Q: What does HSE06 with r2SCAN's spin-orbit shift give for WSSe/SnS2 bilayer?
A: The calculated band gap E_g of SnS2 is 2.46 eV and the calculated band gap E_g of WSSe is 1.90 eV.

Q: What does HSE06 with r2SCAN's spin-orbit shift give for Mo0.5W0.5S2/PtTeSe bilayer?
A: The calculated band gap E_g of PtTeSe is 1.13 eV and the calculated band gap E_g of Mo0.5W0.5S2 is 2.05 eV.